| Crystal | System | Functional | Remark | ΔEB(Zn 1s, initial state) with respect to the pristine-film Zn average [eV] | Initial-state zinc 1s core-electron binding energy minus that of the same atom without the defect [eV] |
|---|---|---|---|---|---|
| a-InGaZnO4 obtained at a quenching rate of 3 K ps⁻¹ | Zn atom (bonded to 5 O; to 4 O without the defect; 3.73 Å from the defect) at interstitial H (charge -1; as a hydroxyl; nearest metals Ga at 2.4 Å, Zn at 2.5 Å, Zn at 2.6 Å, In at 2.7 Å and In at 2.8 Å) | r²SCAN | not checked against measurements; a learned potential made the glass; metals trap two of the electrons, and in HSE06 such forms are almost never as stable as charge +1; includes a lasting rearrangement of the glass; without the cell's charged background, about 0.2 eV higher per unit of positive charge; with the core hole its sign may differ | -0.13 | 0.11 |
| amorphous In-Ga-Zn-O (In:Ga:Zn = 1:3:6) | Zn atom (bonded to 5 O; 3.28 Å from the defect) at an O vacancy holding two H (charge 0; as two H on metals; the missing O was bonded to 1 In, 1 Ga and 1 Zn; nearest metals Ga at 2.2 Å, Zn at 2.2 Å, In at 2.3 Å, Zn at 3.3 Å and Zn at 3.5 Å) | r²SCAN | not checked against measurements; a learned potential made the glass; with the core hole its sign may differ | -0.02 | -0.12 |
| Ga-Zn-O in the amorphous phase (Ga:Zn at. ratio 1:5) | Zn atom (bonded to 3 O; 3.78 Å from the defect) at interstitial H (charge +1; as a hydroxyl; nearest metals Zn at 2.4 Å, Zn at 2.6 Å, Zn at 2.6 Å, Zn at 3.0 Å and Ga at 3.0 Å) | r²SCAN | not checked against measurements; a learned potential made the glass; without the cell's charged background, about 0.2 eV higher per unit of positive charge; with the core hole its sign may differ | 1.27 | 0.02 |
| amorphous In-Zn oxide (In:Zn = 1:3) | Zn atom (bonded to 4 O; 2.99 Å from the defect) at an O vacancy (charge 0; the missing O was bonded to 2 In and 2 Zn; nearest metals Zn at 1.5 Å, In at 1.9 Å, In at 2.4 Å, Zn at 2.6 Å and Zn at 3.0 Å) | r²SCAN | not checked against measurements; a learned potential made the glass; it may ionize in a larger cell; includes a lasting rearrangement of the glass; with the core hole its sign may differ | 0.69 | 0.00 |
| amorphous In-Ga-Zn-O (In:Ga:Zn = 1:1:4) | Zn atom (bonded to 4 O; 3.20 Å from the defect) at an O vacancy (charge +2; the missing O was bonded to 1 In and 3 Zn; nearest metals In at 2.0 Å, Zn at 2.4 Å, Zn at 2.4 Å, Zn at 2.5 Å and Zn at 3.1 Å) | r²SCAN | not checked against measurements; a learned potential made the glass; without the cell's charged background, about 0.2 eV higher per unit of positive charge; with the core hole its sign may differ | -0.25 | -0.06 |
| amorphous In-Ga-Zn-O (In:Ga:Zn = 1:1:2) | Zn atom (bonded to 4 O; 2.96 Å from the defect) at an O vacancy holding one H (charge -1; as H on metal; the missing O was bonded to 2 In and 2 Zn; nearest metals In at 1.7 Å, Zn at 1.9 Å, Zn at 2.0 Å, Zn at 2.6 Å and Zn at 3.3 Å) | r²SCAN | not checked against measurements; a learned potential made the glass; it may ionize in a larger cell; metals trap two of the electrons, and in HSE06 such forms are almost never as stable as charge +1; includes a lasting rearrangement of the glass; without the cell's charged background, about 0.2 eV higher per unit of positive charge; with the core hole its sign may differ | -0.20 | 0.40 |
| amorphous In-Ga-Zn-O (In:Ga:Zn = 1:3:2) | Zn atom (bonded to 4 O; 2.58 Å from the defect) at an O vacancy holding one H (charge +1; as H on metal; the missing O was bonded to 1 In, 1 Ga and 2 Zn; nearest metals Ga at 1.8 Å, Zn at 1.9 Å, In at 2.4 Å, Zn at 2.6 Å and Ga at 3.6 Å) | r²SCAN | not checked against measurements; a learned potential made the glass; without the cell's charged background, about 0.2 eV higher per unit of positive charge; with the core hole its sign may differ | 0.44 | 0.00 |
| amorphous In-Ga-Zn oxide (In:Ga:Zn = 4:1:1) | Zn atom (bonded to 5 O; 3.89 Å from the defect) at interstitial H (charge -1; as H on metal; nearest metals Zn at 1.7 Å, Ga at 1.7 Å, Zn at 2.3 Å, Zn at 2.7 Å and Ga at 3.1 Å) | r²SCAN | not checked against measurements; a learned potential made the glass; usually not the lowest form at this charge; without the cell's charged background, about 0.2 eV higher per unit of positive charge; with the core hole its sign may differ | 0.27 | -0.03 |
| amorphous In-Ga-Zn oxide (In:Ga:Zn = 2:1:2) | Zn atom (bonded to 4 O; 2.68 Å from the defect) at interstitial H (charge +1; as a hydroxyl; nearest metals Ga at 2.3 Å, Ga at 2.3 Å, Zn at 2.7 Å, In at 2.8 Å and Zn at 3.0 Å) | r²SCAN | not checked against measurements; a learned potential made the glass; without the cell's charged background, about 0.2 eV higher per unit of positive charge; with the core hole its sign may differ | -0.03 | -0.05 |
| Ga-Zn-O in the amorphous phase (Ga:Zn at. ratio 1:1) | Zn atom (bonded to 5 O; 3.95 Å from the defect) at an O vacancy (charge 0; the missing O was bonded to 1 Ga and 3 Zn; nearest metals Zn at 1.5 Å, Ga at 1.7 Å, Zn at 1.8 Å, Zn at 2.5 Å and Ga at 3.3 Å) | r²SCAN | not checked against measurements; a learned potential made the glass; with the core hole its sign may differ | -0.62 | 0.00 |
| amorphous In-Zn oxide (In:Zn = 1:5) | Zn atom (bonded to 3 O; to 4 O without the defect; 3.74 Å from the defect) at an O vacancy holding one H (charge -1; as H on metal; the missing O was bonded to 1 In and 3 Zn; nearest metals Zn at 1.8 Å, Zn at 2.2 Å, In at 2.3 Å, Zn at 2.5 Å and Zn at 3.1 Å) | r²SCAN | not checked against measurements; a learned potential made the glass; it may ionize in a larger cell; metals trap two of the electrons, and in HSE06 such forms are almost never as stable as charge +1; without the cell's charged background, about 0.2 eV higher per unit of positive charge; with the core hole its sign may differ | 0.55 | 0.64 |
| amorphous In-Ga-Zn oxide (In:Ga:Zn = 5:1:6) | Zn atom (bonded to 5 O; to 4 O without the defect; 3.89 Å from the defect) at interstitial H (charge -1; as H on metal; nearest metals In at 1.9 Å, In at 1.9 Å, In at 2.8 Å, Zn at 3.0 Å and Zn at 3.2 Å) | r²SCAN | not checked against measurements; a learned potential made the glass; usually not the lowest form at this charge; without the cell's charged background, about 0.2 eV higher per unit of positive charge; with the core hole its sign may differ | -0.04 | -0.38 |